rev-vdW-DF2 predicts that a (001)-oriented film of SiO2 (≈9-Å-thick layer) has an electron affinity of 4.88 eV. r2SCAN meta-GGA predicts that Mg3ZnSnSiO8 (R3m) has a mean electronic relative permittivity of 3.397, a long-wavelength refractive index (mean over directions) of 1.843 and a birefringence (extraordinary less ordinary index) of -0.028.